Computed values

LDA gives Os2P2NF (space group Pc, No. 7) a calculated direct band gap of 0.467 eV.